Calculated properties

With r2SCAN, we obtain for Co at the Cu(111)/N-terminated wurtzite AlN(000-1) coincidence interface (most compressed Cu site, solute density 1/0.72 nm⁻², coincidence cell 13:9, twist 13.9°, ε(AlN) = -2.2%, -2.2%) (remark: not checked against measurements; an idealized interface, with no sites tried inside the AlN) a segregation energy from a substitutional site in bulk Cu (negative if bound) of 0.08 eV.

With r2SCAN, we obtain for Mg-doped Σ11 (113)[1-10] symmetric tilt grain boundary in fcc Cu (substituted for the most compressed Cu atom, one solute atom per 0.85 nm² of grain boundary) (remark: this method missed its lab check) a segregation energy from a substitutional site in bulk Cu (negative if bound) of 0.02 eV.

With r2SCAN, we obtain for Ti at the Cu(111)/α-Al2O3(0001) coincidence interface with O-terminated α-Al2O3 (most compressed Cu site, solute density 1/0.72 nm⁻², coincidence cell 13:4, twist 13.9°, ε(Al2O3) = -4.2%, -4.2%) (remark: not checked against measurements; an idealized interface, with no sites tried inside the Al2O3; the host has moments that may be an artifact; the boundary rebuilt around the solute; the solute relaxes over 1 Å off that site) a segregation energy from a substitutional site in bulk Cu (negative if bound) of -6.07 eV.

With r2SCAN, we obtain for ruthenium at the coincidence-lattice interface of copper (111) with the titanium-terminated (111) face of TiN (solute on an Cu site 1.1 Å from the interface, one per 0.66 nm², 4:3 cell match, 30° rotation, TiN strain -2.4% and -2.4%) (remark: not checked against measurements; an idealized interface, with no sites tried inside the TiN) a segregation energy from a substitutional site in bulk Cu (negative if bound) of -0.84 eV.

With RPBE, we obtain for S at the coincidence interface of Cu(111) with Ru(0001) (one solute atom per 0.72 nm², matched at 13:12 surface cells, rotated by 16.1°, Ru strained by -2.7% and -2.7%) (remark: not checked against measurements; an idealized interface, with no sites tried inside the Ru) a segregation energy from a substitutional site in bulk Cu (negative if bound) (most stable site) of -0.67 eV.

Calculations on Sb at the coincidence interface of Cu(111) with β-Si3N4(0001) (substituting on the most compressed Cu site, one solute atom per 0.50 nm², matched at 9:1 surface cells, rotated by 0°, Si3N4 strained by -0.3% and -0.3%) with r2SCAN (remark: not checked against measurements; an idealized interface, with no sites tried inside the Si3N4) yield a segregation energy from a substitutional site in bulk Cu (negative if bound) of -0.05 eV.

With RPBE, we obtain for chlorine at the coincidence-lattice interface of copper (111) with the tantalum-terminated (0001) face of WC-type TaN (one solute per 0.66 nm² of interface, lattice-matched at 4:3 surface cells with a 30° twist, mismatch strain of -0.6% and -0.6% taken up by TaN) (remark: not checked against measurements; an idealized interface, with no sites tried inside the TaN) a segregation energy from a substitutional site in bulk Cu (negative if bound) (most stable site) of -0.54 eV.

Calculations on Cl at the coincidence interface of Cu(111) with C-terminated 3C-SiC(-1-1-1) (substituting for Cu 1.4 Å from the interface plane, one solute atom per 0.72 nm², matched at 13:9 surface cells, rotated by 13.9°, SiC strained by -1.4% and -1.4%) with r2SCAN (remark: not checked against measurements; an idealized interface, with no sites tried inside the SiC) yield a segregation energy from a substitutional site in bulk Cu (negative if bound) of -0.32 eV.

Calculations on interfacial Cl in the Cu(111)/two-layer graphene coincidence supercell (substituting on the most open Cu site, one solute atom per 0.66 nm², matched at 12:13 surface cells, rotated by 16.1°, graphene strained by -1.5% and -1.5%) with r2SCAN+rVV10 (remark: not checked against measurements; an idealized interface, with no sites tried inside the graphene) yield a segregation energy from a substitutional site in bulk Cu (negative if bound) of -2.35 eV.